First-principles data

* SrCoCu2O4 (P4/mmm): HSE06 mean atomic volume 13.5 Å³/atom
* Sc3BiSeTe5 (Cm): r2SCAN+rVV10 (remark: without LO-TO splitting) maximum zone-center phonon frequency (no LO-TO splitting) 259 1/cm
* HfV3C2N2 (Pmmm): PBEsol bulk modulus 284 GPa
* InAlBAs3 (Pmn21): TASK computed band-gap energy 1.11 eV
* CaAg2GaS4 (I-42m): r2SCAN DOS within ~0.2 eV of EF 0.288 states/eV per atom
* KLiTe (P-6m2): PET-MAD-S 1.6+D3(BJ) (machine-learned potential) lowest optical-branch frequency at the BZ center (negative for an imaginary mode) 102.4 1/cm, Tr(κL)/3 at 300 K 3.215 W m⁻¹ K⁻¹, κL perpendicular to c at 300 K 4.040 W m⁻¹ K⁻¹, lattice thermal conductivity parallel to c (300 K) 1.566 W m⁻¹ K⁻¹, average lattice thermal conductivity of the isotopically pure crystal at 300 K 3.365 W m⁻¹ K⁻¹
* BaBi (P-6m2): LDA enthalpy of formation -0.90 eV per atom
* CaOsRuO6 (P312): MACE-MPA-0 (machine-learned potential) second-order elastic constant C44 23.53 GPa, ν_VRH 0.313, polycrystalline longitudinal elastic wave velocity vl 4.332 km/s, polycrystalline transverse sound velocity 2.260 km/s, θD from the mean sound velocity 317.7 K
* HgZn3Se3Te (P3m1): HSE06 mean atomic volume 26.0 Å³/atom
* HfGeSi2O8 (Immm): PBEsol CBM effective mass 0.37 m_0
* Sc7AlN8 (P4/mmm): PET-OMAD-S (machine-learned potential) mean atomic volume 10.8 Å³/atom
* HgSc2SeTe3 (P1): PBEsol bulk modulus 20 GPa
* Sc2AsPO6 (R3m): r2SCAN+D3(BJ) (remark: without LO-TO splitting) maximum zone-center phonon frequency (no LO-TO splitting) 856 1/cm
* NiCu3Ag2 (P-3m1), +1% strain applied along the [0001] axis: HSE06 DOS within ~0.2 eV of EF 0.327 states/eV per atom, strain energy per atom 0.716 meV per atom, uniaxial stress (+ tensile, − compressive) 1.639 GPa
* Mg2HgSTe2 (Imm2): PBEsol CBM effective mass 0.13 m_0
* MoPt2Au2 (P-3m1): HISS DOS within ~0.2 eV of EF 0.519 states/eV per atom